Calculated properties

We ran r²SCAN on spinel sodium wolframate and found that its formation energy is -2.34 eV per atom. Experiment gives it a formation enthalpy of -1544.7 kJ/mol (single crystal, 298.15 K, solution calorimetry).

When Y<sub>3</sub>Mg<sub>3</sub>AlSi<sub>2</sub> in #189 is calculated with r²SCAN, the formation energy is -0.51 eV per atom.